First-principles data

## hydroxylated (001) surface of monoclinic ZrO2 with 7.5 bridging OH groups per nm², N atom (in C4H13HfN2O; bonded to 2 C and Hf; one of 2 alike) of the adsorbed product of the step O-Hf(NMe2)3* + H2O → O-Hf(NMe2)2(OH)* + HNMe2 (earlier: Hf(NMe2)4 binds at O-H and loses NMe2 as HNMe2), coverage 0.93 per nm²
HSE06 ΔSCF on r²SCAN+rVV10 geometries results
remark: its lab check passed, but had no case like this; the product may have lower forms
binding energy E_b of the nitrogen 1s level with respect to the vacuum level of the surface without adsorbates (calibrated to one measured line): 402.39 eV

## bare β-Si3N4(0001), surface N atom (bonded to 2 Si, and to Si of the adsorbate; 0.2 Å below the adsorbate-free surface's top heavy atom; one of 2 alike) beside reacted Si2Cl6 (split into Cl4Si2 (on N and Si) and 2 × Cl (on Si)), coverage 0.67 per nm²
HSE06 ΔSCF on r²SCAN+rVV10 geometries results
remark: its lab check passed, but had no case like this; the surface is metastable, as it has a lower form; other products may be lower
binding energy E_b of the nitrogen 1s level with respect to the vacuum level of the surface without adsorbates (calibrated to one measured line): 403.68 eV
N 1s binding energy shift relative to the substrate peak: 1.02 eV

## clean C54-TiSi2(001), N atom (bonded to 2 C and Sn; one of 2 alike) of intact adsorbed Sn(NMe2)4, coverage 0.64 per nm²
PBEsol ΔSCF on r²SCAN+rVV10 geometries results
remark: its lab check passed, but had no case like this; the thin slab distorts; the surface is metastable, as it has a lower form; partly dissociated, with a bond stretched by over 18%; at best metastable, as a reacted form is lower
BE(N 1s) relative to the Fermi edge with single-line experimental calibration: 397.97 eV

## clean GaN(10-10), surface N atom (bonded to 3 Ga, and to Si of the adsorbate; 0.2 Å above the adsorbate-free surface's top heavy atom) beside reacted SiCl4 (split into Cl3Si (on Ga and N) and Cl (on Ga)), coverage 1.01 per nm²
HSE06 ΔSCF on r²SCAN+rVV10 geometries results
remark: its lab check passed, but had no case like this; other products may be lower
binding energy E_b of the nitrogen 1s level with respect to the vacuum level of the surface without adsorbates (calibrated to one measured line): 402.83 eV
N 1s binding energy shift relative to the substrate peak: 1.05 eV

## (0001)-oriented hexagonal La2O3 with a hydroxylated surface carrying 10.0 OH sites per nm², N atom (in C4H12N2Zr; bonded to 2 C and Zr; one of 2 alike) of the adsorbed product of the step O-H* + O-Zr(NMe2)3* → (O)2Zr(NMe2)2* + HNMe2 (earlier: Zr(NMe2)4 binds at O-H and loses NMe2 as HNMe2), coverage 0.83 per nm²
PBEsol ΔSCF on r²SCAN+rVV10 geometries results
remark: its lab check passed, but had no case like this; one of several forms of this termination; the surface is metastable, as it has a lower form; the product may have lower forms; a little less sure, as it converged slowly
binding energy E_b of the nitrogen 1s level with respect to the vacuum level of the surface without adsorbates (calibrated to one measured line): 401.04 eV

## amorphous SiO2 with 4.1 F per nm², N atom (bonded to 3 H, and to Si of the surface; donating an H bond to F) of intact adsorbed NH3, coverage 0.69 per nm²
r²SCAN ΔSCF on r²SCAN+rVV10 geometries results
remark: its lab check passed, but had no case like this; one small patch, and a learned potential made the glass; the surface is metastable, as it has a lower form
binding energy E_b of the nitrogen 1s level with respect to the vacuum level of the surface without adsorbates (calibrated to one measured line): 407.39 eV

## clean TiN(100), N atom (in C4H12HfN2; bonded to 2 C and Hf, and to Ti of the surface) of the adsorbed product of the step Hf(NMe2)3* → Hf(NMe2)2* + NMe2* (earlier: Hf(NMe2)4 dissociates at its bond to NMe2), coverage 0.86 per nm²
r²SCAN ΔSCF on r²SCAN+rVV10 geometries results
remark: its lab check passed, but had no case like this; the program warned about the relaxation's electronic state; the product may have lower forms
BE(N 1s) relative to the Fermi edge with single-line experimental calibration: 398.94 eV
N 1s binding energy shift relative to the substrate peak: 1.72 eV
initial-state contribution to the N 1s core-level shift relative to the substrate peak: 0.55 eV
ΔBE_final(N 1s) vs. substrate peak: 1.17 eV

## bare GaAs(110), N atom (bonded to 2 C and Sn; one of 2 alike) of intact adsorbed Sn(NMe2)4, coverage 0.74 per nm²
PBEsol ΔSCF on r²SCAN+rVV10 geometries results
remark: its lab check passed, but had no case like this; partly dissociated, with a bond stretched by over 18%
binding energy E_b of the nitrogen 1s level with respect to the vacuum level of the surface without adsorbates (calibrated to one measured line): 402.66 eV

## monoclinic HfO2(001) after fluorination, with 7.6 F atoms/nm² in bridge sites, N atom (bonded to 3 H, and to Hf of the surface; donating an H bond to O) of intact adsorbed NH3, coverage 0.95 per nm²
HSE06 ΔSCF on r²SCAN+rVV10 geometries results
remark: its lab check passed, but had no case like this; one of several forms of this termination; the surface is metastable, as it has a lower form
binding energy E_b of the nitrogen 1s level with respect to the vacuum level of the surface without adsorbates (calibrated to one measured line): 406.35 eV

## clean NiSi(010) (Pnma setting, b the shortest axis), N atom (bonded to H and 2 C, and to Si of the surface) of intact adsorbed pyrrole, coverage 0.89 per nm²
r²SCAN ΔSCF on r²SCAN+rVV10 geometries results
remark: its lab check passed, but had no case like this; the thin slab distorts; the surface is metastable, as it has a lower form
BE(N 1s) relative to the Fermi edge with single-line experimental calibration: 400.57 eV

## clean Al(111), N atom (bonded to 2 C and Si, and to Al of the surface) of intact adsorbed SiH3(NMe2), coverage 0.91 per nm²
RPBE ΔSCF on r²SCAN+rVV10 geometries results
remark: its lab check passed, but had no case like this
BE(N 1s) relative to the Fermi edge with single-line experimental calibration: 400.18 eV

## amorphous Al2O3 on amorphous InGaZn4O7, added N atom (bonded to 1 O at 1.50 Å, 2 Al at 1.88 to 1.94 Å and 1 Zn at 2.19 Å; 2.1 Å into the amorphous Al2O3 from the interface) at an O vacancy with 2 N in place of 2 O beside it (charge +2; 1.2 Å into the amorphous Al2O3 from the interface) in a stack
r²SCAN ΔSCF on HSE06 geometries results
remark: atoms' shifts narrowly missed their lab check; one small model of the interface; includes a wider rearrangement of the stack
core-level N 1s binding energy (on a scale that puts the mean O 1s line of the amorphous Al2O3 at 531 eV, calibrated to one measured line of each element): 398.58 eV

## clean W(110), N atom (in CH3N; bonded to C, and to 3 W of the surface) of the adsorbed product of the step NMe2* → NMe* + CH3* (earlier: NMe2 is adsorbed alone), coverage 0.88 per nm²
PBEsol ΔSCF on r²SCAN+rVV10 geometries results
remark: its lab check passed, but had no case like this; the product may have lower forms
BE(N 1s) relative to the Fermi edge with single-line experimental calibration: 397.76 eV

## bare AlN(10-10), surface N atom (bonded to 3 Al, and to Si of the adsorbate; 0.1 Å above the adsorbate-free surface's top heavy atom) beside the adsorbed product of the step SiH3(NiPr2) → SiH3* + NiPr2*, coverage 1.08 per nm²
r²SCAN ΔSCF on r²SCAN+rVV10 geometries results
remark: its lab check passed, but had no case like this; the product may have lower forms
binding energy E_b of the nitrogen 1s level with respect to the vacuum level of the surface without adsorbates (calibrated to one measured line): 402.14 eV
N 1s binding energy shift relative to the substrate peak: 1.04 eV
initial-state contribution to the N 1s core-level shift relative to the substrate peak: 0.82 eV
ΔBE_final(N 1s) vs. substrate peak: 0.22 eV

## hydroxylated α-Al2O3(0001) slab carrying 15.3 bridging OH groups per square nanometer of surface, N atom (in C9H24N3Zr; bonded to 2 C and Zr; accepting an H bond from O; one of 3 alike) of the adsorbed product of the step O-H* + Zr(NEtMe)4 → O-Zr(NEtMe)3* + HNEtMe, coverage 0.73 per nm²
PBEsol ΔSCF on r²SCAN+rVV10 geometries results
remark: its lab check passed, but had no case like this; the product may have lower forms
binding energy E_b of the nitrogen 1s level with respect to the vacuum level of the surface without adsorbates (calibrated to one measured line): 401.45 eV

## bare wurtzite ZnO(10-10), N atom (in C2H6N; bonded to 2 C, and to 2 Zn of the surface) of the adsorbed product of the step Zr(NMe2)4 → Zr(NMe2)3* + NMe2*, coverage 0.75 per nm²
PBEsol ΔSCF on r²SCAN+rVV10 geometries results
remark: its lab check passed, but had no case like this; the product may have lower forms
binding energy E_b of the nitrogen 1s level with respect to the vacuum level of the surface without adsorbates (calibrated to one measured line): 403.35 eV